Q: What does DFT (r2SCAN) give for MnGe₃O₈ (space group Cmmm) (temperature: 300)?
A: The four-phonon scattering fraction for heat-carrying modes at 300 K from the Boltzmann transport equation with r2SCAN is 2.5 % and the cutoff MFP giving half of the total lattice thermal conductivity at 300 K by the BTE with the r2SCAN meta-GGA is 74.3 nm.